Calculated properties

formula  space group  case  functional  remark  result
HfTa₅C₄  C2/m  (1 1 2̄) surface plane  r2SCAN meta-GGA  -  adsorption energy of H by r2SCAN -1.30 eV
UNiB₄  I4/mmm  (1 1 1) surface plane  r2SCAN meta-GGA  -  adsorption energy of H by r2SCAN -0.774 eV; adsorption energy of CO by r2SCAN -1.84 eV; adsorption energy of H less that of CO by r2SCAN 1.07 eV
NdNi2Si  Cmcm  -  r2SCAN meta-GGA  −0.86 eV on another face  adsorption energy of H by r2SCAN -0.633 eV
ScCoNiSn  F4̄3m  (1 1 0) surface plane  r2SCAN meta-GGA  -  adsorption energy of H by r2SCAN -1.01 eV; adsorption energy of S by r2SCAN -3.23 eV; adsorption energy of H less that of S by r2SCAN 2.21 eV
TiNiCu  I4mm  (1 1 0) surface plane  r2SCAN meta-GGA  -  adsorption energy of H by r2SCAN -0.76 eV
ThNiSi2  Cmcm  (131) surface  r2SCAN meta-GGA  -  adsorption energy of H by r2SCAN -0.208 eV; adsorption energy of CO by r2SCAN -1.74 eV; adsorption energy of H less that of CO by r2SCAN 1.53 eV
ZrGe  Pnma  (2 1 0) surface plane  r2SCAN meta-GGA  -  adsorption energy of H by r2SCAN -0.11 eV
Zr4O  R-3  (11-26) surface  r2SCAN meta-GGA  -  adsorption energy of H by r2SCAN -1.40 eV
Sr₃Pd₄P₄  Immm  (1 1 4) surface plane, slab: large  r2SCAN meta-GGA  -  adsorption energy of H by r2SCAN -0.45 eV; adsorption energy of S by r2SCAN -1.282 eV; adsorption energy of H less that of S by r2SCAN 0.83 eV
rock-salt HfN  Fm-3m  (100) surface  r2SCAN meta-GGA  -  adsorption energy of H by r2SCAN -0.70 eV
Ti8C4N  R-3m  -  r2SCAN meta-GGA  −1.50 eV on another face  adsorption energy of H by r2SCAN -1.208 eV
L12 Fe₃Ga  -  (1 1 1) surface plane, slab: large  r2SCAN meta-GGA  -  adsorption energy of H by r2SCAN -1.00 eV; adsorption energy of CH3 by r2SCAN -0.04 eV; adsorption energy of H less that of CH3 by r2SCAN -0.95 eV